Simulation summary

r2SCAN+rVV10 predicts that two N atoms substituting for neighbouring Te atoms in the same atomic plane of free-standing monolayer 2H-MoTe$_2$ (remark: not checked against measurements) has a binding energy (positive if they attract) (between neutral defects) of 0.18 eV. rev-vdW-DF2 predicts that the cross-layer V_S–F_S complex in freestanding single-layer 2H-WS$_2$ (remark: the same atoms are lower as another defect; not checked against measurements) has a binding energy (positive if they attract) (between neutral defects) of 0.21 eV. r2SCAN+rVV10 predicts that antimony substituting for boron next to an adsorbed hydrogen atom in suspended monolayer h-BN (remark: depends on the cell's size; not checked against measurements) has a binding energy (positive if they attract) (between neutral defects) of 1.84 eV.